Calculated properties

Formula, Space group, Method, Result
Rb6MnTe4, P63mc, r2SCAN+rVV10, average QTAIM atomic volume of Rb 31.4 Å3; average QTAIM atomic volume of Mn 17.3 Å3; average QTAIM atomic volume of Te 60.7 Å3
rhombohedral thallium yttrium actinium telluride (Tl4YAc3Te8), R-3m, r2SCAN+rVV10, average QTAIM atomic volume of Tl 33.3 Å3; average QTAIM atomic volume of Y 17.4 Å3; average QTAIM atomic volume of Ac 27.5 Å3; average QTAIM atomic volume of Te 47.6 Å3
Ca2AuGa2, C2/m, r2SCAN meta-GGA, average QTAIM atomic volume of Ca 15.0 Å3; average QTAIM atomic volume of Au 30.6 Å3; average QTAIM atomic volume of Ga 27.8 Å3
orthorhombic Ni2MnO2(BO3), Pbam, r2SCAN+U, average QTAIM atomic volume of Ni 8.6 Å3; average QTAIM atomic volume of Mn 7.8 Å3; average QTAIM atomic volume of B 1.5 Å3; average QTAIM atomic volume of O 11.6 Å3
orthorhombic vanadium tungsten phosphide (VWP2), Pmc21, r2SCAN meta-GGA, average QTAIM atomic volume of V 9.3 Å3; average QTAIM atomic volume of W 14.0 Å3; average QTAIM atomic volume of P 16.3 Å3
La3Cu2, P4/mbm, r2SCAN meta-GGA, average QTAIM atomic volume of La 28.2 Å3; average QTAIM atomic volume of Cu 24.9 Å3
monoclinic TlLaGeS4, P21/m, r2SCAN+rVV10, average QTAIM atomic volume of Tl 30.1 Å3; average QTAIM atomic volume of La 21.0 Å3; average QTAIM atomic volume of Ge 12.1 Å3; average QTAIM atomic volume of S 29.3 Å3
Rb2RuF8, C2/m, r2SCAN meta-GGA, average QTAIM atomic volume of Rb 26.2 Å3; average QTAIM atomic volume of Ru 9.3 Å3; average QTAIM atomic volume of F 16.8 Å3
monoclinic Ca4AsTe2Cl, P2/m, r2SCAN+rVV10, average QTAIM atomic volume of Ca 14.7 Å3; average QTAIM atomic volume of As 43.3 Å3; average QTAIM atomic volume of Te 47.4 Å3; average QTAIM atomic volume of Cl 34.0 Å3
monoclinic rubidium actinium neptunium selenide (Rb2AcNpSe4), P2/m, r2SCAN+rVV10, average QTAIM atomic volume of Rb 29.3 Å3; average QTAIM atomic volume of Ac 25.9 Å3; average QTAIM atomic volume of Np 23.2 Å3; average QTAIM atomic volume of Se 41.1 Å3
orthorhombic calcium cerium hydride (Ca2CeH8), Immm, r2SCAN meta-GGA, average QTAIM atomic volume of Ca 12.7 Å3; average QTAIM atomic volume of Ce 17.6 Å3; average QTAIM atomic volume of H 8.6 Å3
triclinic C14H18BrNO3S, P-1, r2SCAN+rVV10, average QTAIM atomic volume of C 9.2 Å3; average QTAIM atomic volume of H 6.5 Å3; average QTAIM atomic volume of O 16.8 Å3; average QTAIM atomic volume of N 10.8 Å3; average QTAIM atomic volume of S 6.0 Å3; average QTAIM atomic volume of Br 34.5 Å3
triclinic Co2Fe3Sb(PO4)6, P1, r2SCAN+U, average QTAIM atomic volume of Co 10.9 Å3; average QTAIM atomic volume of Fe 7.4 Å3; average QTAIM atomic volume of Sb 8.7 Å3; average QTAIM atomic volume of P 2.8 Å3; average QTAIM atomic volume of O 15.2 Å3
Sr2ZnIrO6, I4/m, r2SCAN meta-GGA, average QTAIM atomic volume of Sr 15.8 Å3; average QTAIM atomic volume of Zn 8.1 Å3; average QTAIM atomic volume of Ir 10.3 Å3; average QTAIM atomic volume of O 12.3 Å3
rhombohedral sodium thallium silver chloride (Na3Tl4AgCl8), R-3m, r2SCAN+rVV10, average QTAIM atomic volume of Na 9.2 Å3; average QTAIM atomic volume of Tl 30.2 Å3; average QTAIM atomic volume of Ag 20.1 Å3; average QTAIM atomic volume of Cl 31.2 Å3
Rb2Ag2PuTe4, C2/m, r2SCAN+rVV10, average QTAIM atomic volume of Rb 28.8 Å3; average QTAIM atomic volume of Ag 22.1 Å3; average QTAIM atomic volume of Pu 22.1 Å3; average QTAIM atomic volume of Te 43.3 Å3
monoclinic Ca-Mg-Pt-Sn compound Ca2MgPt2Sn3, Cm, r2SCAN meta-GGA, average QTAIM atomic volume of Ca 14.4 Å3; average QTAIM atomic volume of Mg 7.4 Å3; average QTAIM atomic volume of Pt 30.9 Å3; average QTAIM atomic volume of Sn 27.3 Å3
rhombohedral gallium titanium vanadium oxide (GaTiV2O6), R3, r2SCAN+U, average QTAIM atomic volume of Ga 7.2 Å3; average QTAIM atomic volume of Ti 7.2 Å3; average QTAIM atomic volume of V 8.5 Å3; average QTAIM atomic volume of O 11.8 Å3
Cs2Au3H6, C2/m, r2SCAN meta-GGA, average QTAIM atomic volume of Cs 39.3 Å3; average QTAIM atomic volume of Au 28.7 Å3; average QTAIM atomic volume of H 10.8 Å3
monoclinic Rh-Cu-Zn compound RhCu4Zn, C2/m, r2SCAN meta-GGA, average QTAIM atomic volume of Rh 15.8 Å3; average QTAIM atomic volume of Cu 11.5 Å3; average QTAIM atomic volume of Zn 11.3 Å3
trigonal Rb3Sb2Br9, P-3m1, r2SCAN+rVV10, average QTAIM atomic volume of Rb 31.9 Å3; average QTAIM atomic volume of Sb 19.7 Å3; average QTAIM atomic volume of Br 40.2 Å3
tetragonal Y-Mg-Ag-Al compound Y2MgAg4Al3, P-4m2, r2SCAN meta-GGA, average QTAIM atomic volume of Y 17.6 Å3; average QTAIM atomic volume of Mg 6.7 Å3; average QTAIM atomic volume of Ag 29.8 Å3; average QTAIM atomic volume of Al 14.3 Å3
La4Sb2PN2, C2/m, r2SCAN+rVV10, average QTAIM atomic volume of La 24.7 Å3; average QTAIM atomic volume of Sb 48.8 Å3; average QTAIM atomic volume of P 34.2 Å3; average QTAIM atomic volume of N 16.6 Å3
orthorhombic barium cerium zinc nitride (BaCe2ZnN4), Cmcm, r2SCAN meta-GGA, average QTAIM atomic volume of Ba 24.2 Å3; average QTAIM atomic volume of Ce 16.8 Å3; average QTAIM atomic volume of Zn 10.6 Å3; average QTAIM atomic volume of N 15.3 Å3